| Compound | Symmetry | System | Method | Remark | Cell volume per atom [A^3/atom] |
|---|---|---|---|---|---|
| Y6AgIn5 | Cmmm, orthorhombic | - | MACE-MPA-0 (machine-learned potential) | - | 26.5 |
| Cr4Mo3 | C2/m | - | GGA-PBEsol | - | 13.1 |
| BaCo2Ge | P6_3/mmc, hexagonal | at 6 GPa | LDA | doubtful | 18.0 |
| Cu2HgSnS4 | Ama2, orthorhombic | - | PET-OMat-S (machine-learned potential) | - | 22.0 |